First-principles data

C2SbV4Zn [#187] by r2SCAN+SOC => volume per atom 12.7 Å³ per atom
LiSr2CuBi2 [P-6m2] by vdW-DF-C09 (remark: doubtful: it includes the strain energy of another functional's geometry) => formation energy -0.71 eV per atom
As4BeCdGe2 [#82], -2% uniaxial strain along [001] by r²SCAN (remark: without LO-TO splitting) => top zone-centre optical mode 470 cm⁻¹
Bi2NaO6Ta [#146], +3% biaxial strain in the (10-10) plane by GGA-PBEsol => volume per atom 14.7 Å³ per atom